First-principles data

At the r²SCAN level, a neutral Cu vacancy in Cu2SnSe2S (Cmc21) shows a total magnetic moment difference (cell with one vacancy minus perfect cell) of 0.00 Bohr magnetons.